Computed values

A Ga atom (bonded to 6 O; to 5 O without the defect; 3.49 Å from the defect) at an O vacancy holding one H (charge -1; as H on metal; the missing O was bonded to 3 In and 1 Zn; nearest metals Zn at 1.5 Å, Zn at 1.7 Å, Zn at 1.8 Å, Zn at 2.4 Å and Zn at 3.2 Å) in InGaZnO4 (amorphous) was studied in DFT (r2SCAN) (remark: such values missed their lab check; a learned potential made the glass; metals trap two of the electrons, and in HSE06 such forms are almost never as stable as charge +1; includes a lasting rearrangement of the glass), where its nuclear quadrupole coupling constant C_Q of ⁷¹Ga equals 14.5 MHz and its η (EFG) equals 0.81.